Computed values

Formula; Space group; Case; Theory; Result
intermetallic Sr3AuSn3; C2/m; (010) surface, terminated by Sr3AuSn3 over Sr3AuSn3; r²SCAN; "Sn surface-atom displacement along the outward normal, referenced to the slab center 0.05 Å; Au surface-atom displacement along the outward normal, referenced to the slab center -0.38 Å"
WSb2O6; P-1; (100) surface, terminated by Sb over O and O; r²SCAN; Sb surface-atom displacement along the outward normal, referenced to the slab center -0.45 Å